DFT results

[HSE06+D3] Sn2TeI2 [R-3m]: E_form = -0.42 eV/atom
[r2SCAN meta-GGA] BaSr₈CaSi₄Se₈ [R-3m]: E_form = -1.80 eV/atom
[r2SCAN meta-GGA] Ag2ZnSiO4 [Pc]: E_form = -1.60 eV/atom
[r2SCAN meta-GGA] Zr₂Te [P4/nmm]: E_form = -0.67 eV/atom
[r2SCAN meta-GGA] Bi₂Cd₃I₁₂ [P-31m]: E_form = -0.63 eV/atom
[r2SCAN meta-GGA] ZrOsB [Pmma]: E_form = -0.70 eV/atom
[r2SCAN meta-GGA] LuNiAs [F-43m]: E_form = -1.01 eV/atom
[r2SCAN meta-GGA] LuCo4B4 [P42/n]: E_form = -0.44 eV/atom
[r2SCAN meta-GGA] MgRu₄Al₇ [C2]: E_form = -0.64 eV/atom
[r2SCAN meta-GGA] FeNiP [Pnma]: E_form = -0.44 eV/atom
[r2SCAN+rVV10] Ge₁₅P₈Te₃Se [Pm-3n]: E_form = -0.02 eV/atom
[DFT (PBEsol)] Ta3Re4Al [I4/mmm]: E_form = -0.31 eV/atom
[r2SCAN meta-GGA] CuAl3O6 [R-3]: E_form = -2.59 eV/atom
[r2SCAN meta-GGA] Mn₂Fe₂GeAs [Pmma]: E_form = -0.22 eV/atom
[r2SCAN meta-GGA] ordered Sn₀.₅Ge₀.₅O₂ [Pbcn]: E_form = -1.84 eV/atom
[r2SCAN meta-GGA] NiPt [P4/mmm]: E_form = -0.10 eV/atom [lab value: Pt0.5Ni0.5 (alloy, Fm-3m): formation enthalpy -9.264 kJ/mol, or -0.09601 eV/atom (298 K, solid solution, from solid Pt and Ni)]